Q: What does r2SCAN+rVV10 give for a freestanding (110)-oriented rutile SnO2 (P42/mnm) film 4 cation layers thick (2×1 cell, with 2 × (O replaced by 2 F) on each face per 43 Å² cell) (remark: not checked against measurements)?
A: The surface stress along the cell's 6.40 Å edge (positive if tensile) is -0.77 N/m, the surface stress perpendicular to the cell's 6.40 Å edge (positive if tensile) is 1.85 N/m and the magnitude of the shear surface stress along the cell's 6.40 Å edge is 0.00 N/m.